DFT results

crystal & system & method & remark & adiabatic ionization energy [eV] & electron affinity (adiabatic) [eV] & anion vertical detachment energy [eV] \\
\hline
gaseous GaCl(NMe2)2 & name: chlorobis(dimethylamido)gallium & B2GP-PLYP-D3(BJ)//ωB97X-D3(BJ) & not checked against measurements & 7.79 & 0.55 & 1.84 \\